Q: What does hybrid DFT (HSE06) give for ordered AlAs₀.₇₅Sb₀.₂₅ (space group P3m1) (lattice parameters set to Ga₄As₃Sb values)?
A: The calculated minimum direct band gap is 1.337 eV.